Simulation summary

Y₂AlGeSi [Imm2]
functional: r2SCAN
mean energy of a set of vacancies: 1.94 eV

HfNbAl₂ [I4/mmm]
functional: r2SCAN
mean energy of a set of vacancies: 1.99 eV

Sc₂MoSi₂ [Immm]
functional: r2SCAN
mean energy of a set of vacancies: 1.96 eV

Mg₂Al₇ [P-31m]
functional: r2SCAN
mean energy of a set of vacancies: 0.82 eV